Calculations on the gas-phase dissociative electron attachment e⁻ + SbCl2(NMe2) → SbCl2⁻ + NMe2 with r²SCAN-D4//ωB97X-D3(BJ) (remark: not checked against measurements; a ground state's spin is unsure) yield an E_th (thermochemical, 0 K) of 0.44 eV.
With a collision-limit estimate on ωB97M-V//PBE0-D3(BJ), we obtain for the gas-phase reaction MoO2F2 → MoO2F + F (remark: not checked against measurements) an upper bound on log10(k∞/s⁻¹) at 200 °C of -41.8, an upper bound on log10(k∞/s⁻¹) at 300 °C of -31.4 and an upper bound on log10(k∞/s⁻¹) at 400 °C of -24.1.
Calculations on the gas-phase reaction Be(NMe2)2 → Be(NMe2) + NMe2 with a collision-limit estimate on ωB97M-V//PBE0-D3(BJ) (remark: not checked against measurements) yield an upper bound on log10(k∞/s⁻¹) at 200 °C of -28.3, an upper bound on log10(k∞/s⁻¹) at 300 °C of -19.9 and an upper bound on log10(k∞/s⁻¹) at 400 °C of -14.0.
With B3LYP-D4/C-PCM, we obtain for the first transition state in the aqueous cleavage of the Si-O bond of Si(OH)3-OB(OH)3⁻ (a cluster model of borosilicate glass) by HF with H3O⁺ (3 further explicit waters, etchant at 1 mol/L, its parts already together, associative path; at this point: Si-F forms) a silicon–oxygen separation along the bond to the leaving group of 1.614 angstrom, a magnitude of the unstable-mode frequency of 150 cm⁻¹, a silicon–fluorine separation along the forming bond of 2.063 angstrom and an angle of the bond being formed to the leaving-group bond of 87 °.
Calculations on a vacancy of Si next to interstitial F in 4H-SiC (P63mc) (4H polytype, charge -1, spin 1, on the hexagonal site of Si, about Cs symmetry) with r²SCAN on HSE06 geometries (remark: such values missed their lab check; not corrected for spin contamination; values under 150 MHz may be the supercell's) yield a D_SS of 2002 MHz and a magnitude of the transverse zero-field splitting from dipolar spin-spin coupling alone of 136 MHz.
With PBE0-D3(BJ)//ωB97X-D3(BJ), we obtain for gaseous IrOI2 (name: diiodooxoiridium) (remark: not checked against measurements; probably a little low, as the bonds to iodine come out too short) a vertical EA of 2.51 eV and a vertical electron detachment energy of the anion of 3.25 eV.
Calculations on a vacancy of Cl in free-standing monolayer ZrNCl (β) with rev-vdW-DF2 (remark: depends on the cell's size; not checked against measurements) yield a ΔH_f(q = 0) vs Cl₂ gas of 3.51 eV.
With LAK on r²SCAN geometries, we obtain for an In atom (neighbours O at 2.15, 2.16, 2.18, 2.26, 2.28 and 2.31 Å; nearest metal In at 3.14 Å; 2.4 Å from the defect) at an O vacancy holding one H (charge 0; as H on metal; the missing O was bonded to 1 In and 2 Ga; nearest metals In at 1.9 Å, Zn at 2.0 Å, In at 2.4 Å, In at 2.5 Å and Ga at 3.4 Å) in amorphous In-Ga-Zn oxide (In:Ga:Zn = 4:1:1) (remark: a learned potential made the glass; the structure isn't a minimum in HSE06; this form is never the stable one in HSE06) a N_s↑ − N_s↓ in the atom's PAW sphere of -0.002 electrons, an on-site p spin magnetisation within the PAW radius of -0.002 electrons and a d-projected spin population within the atomic PAW sphere of 0.001 electrons.
Calculations on Ru_Pb in ordered PbZr₀.₅Ti₀.₅O₃ (R3m, No. 160) (at the 3a Wyckoff position with 9 O nearest neighbours, average distance 2.77 Å) with r2SCAN (remark: this charge state isn't settled) yield a r_min(Ru–O), charge state q = +5 of 1.64 angstrom, a magnitude of the Ru displacement from its lattice site for defect charge +5 of 1.02 angstrom, a r_min(Ru–O), charge state q = +4 of 1.63 angstrom, a magnitude of the Ru displacement from its lattice site for defect charge +4 of 0.96 angstrom, a r_min(Ru–O), charge state q = +2 of 1.91 angstrom and a magnitude of the Ru displacement from its lattice site for defect charge +2 of 0.86 angstrom.
With scalar-relativistic r²SCAN, we obtain for the zirconium–indium neutral-atom pair in isolation (screened-to-unscreened ratio of the internuclear potential, for the lowest state found) (remark: not checked against measurements) a screening function of the repulsive pair potential at 0.7 Å of 0.0242, a screening function of the repulsive pair potential at 0.8 Å of 0.0164, a screening function of the repulsive pair potential at 0.9 Å of 0.0113 and a screening function of the repulsive pair potential at 1 Å of 0.00797.
With r2SCAN, we obtain for Sn-doped polar orthorhombic ZrO₂ (Pca2₁) with Sn on 3.12% of cation sites (unstressed, one Zr₃₁SnO₆₄ SQS, uniform polarization inversion, SA-type oxygen displacement across the cation planes, Pbcm structure on the path) (remark: not checked against measurements) a transition-state energy for polarization switching, relative to the initial polar state of 143.0 meV per formula unit, an energy of the switched state relative to the initial state, with the dopant sites unchanged of 0.1 meV per formula unit and a ½ΔP on switching, c-axis component of 69.2 μC/cm².
With r²SCAN+rVV10, we obtain for the etch step (*Ge)(*GeH)2GeF + HF(g) + NH3(g) → (*Ge)(*GeH)GeF2 + *GeH2 + NH3(g) (HF breaking the Ge-Ge chain bond, with NH3 as the proton's relay) on Ge(110) surface with each topmost Ge atom bonded to one H atom (1.36 nm² surface cell) (remark: not checked against measurements) a coadsorption energy E_coads of both reactant molecules (negative = bound) of -1.02 eV, a ΔE_rxn with reactants and products at infinite separation of 0.39 eV, an energy of reaction from infinitely separated reactants to surface-bound products prior to desorption of 0.14 eV and a desorption energy E_des of the volatile product of 0.25 eV.
With harmonic transition-state theory on r²SCAN+rVV10//rev-vdW-DF2, we obtain for the reaction Al(CH3)3I* → Al(CH3)3* + I* on Al-terminated γ-TiAl(110) (remark: the same calculation in rev-vdW-DF2 missed its lab check on barriers; only an estimate, as no saddle converged; the slab's lower magnetic state isn't used) a log10 k_fwd (s⁻¹) at 200 °C of 10.3, a log10 k_fwd (s⁻¹) at 300 °C of 10.9, a log10 k_fwd (s⁻¹) at 400 °C of 11.4 and a log10 of the reverse reaction rate per site in s⁻¹ at unit coverages and 300 °C of 7.2.
Calculations on gaseous Mo(OAc)2 (name: bis(acetato)molybdenum) with binary-encounter-Bethe (BEB) theory on Hartree-Fock orbitals with an ωB97M-V threshold (remark: not checked against measurements; Hartree-Fock's electronic state may differ from DFT's) yield an ionization rate constant K_iz for Maxwellian electrons at T_e = 2 eV of 3.6e-16 m³/s, an ionization rate constant K_iz for Maxwellian electrons at T_e = 3 eV of 2.7e-15 m³/s, an ionization rate constant K_iz for Maxwellian electrons at T_e = 5 eV of 1.8e-14 m³/s and an ionization rate constant K_iz for Maxwellian electrons at T_e = 10 eV of 1.1e-13 m³/s.
With r²SCAN+rVV10, we obtain for butane adsorbed on bare Cu(111) (undissociated, 1.14 molecules/nm²) an E_def(surface) of 0.00 eV, an E_def(adsorbate) of 0.01 eV, an adsorbate-surface interaction energy E_int at the adsorbed geometry of -0.53 eV and a nonlocal correlation contribution to the adsorption energy (dispersion) of -0.35 eV.
With rev-vdW-DF2, we obtain for S in place of one Si atom 0.4 Å below the Si-terminated TaSi2(10-12) surface (remark: this method missed its lab check on pure metals) a reaction energy for substituting S for Si, consuming H₂S(g) and releasing H₂(g) and Si(s) of -1.32 eV and an E_segr from a like site at 4.2 Å depth to this site (negative if exothermic) of -1.81 eV.